DFT results

At the HSE06 ΔSCF on r²SCAN geometries level, In_{Ge}–P_{Ge} in diamond-cubic Ge (at the measured lattice, charge 0, atom: Ge with 1 P at 2.39 Å and 3 Ge at 2.45 to 2.47 Å, 2.4 Å from the defect) (remark: such values missed their lab check; one k-point can split like atoms by about 0.3 eV) shows a core-level Ge 2p binding-energy shift (relative to the perfect crystal) of 0.39 eV.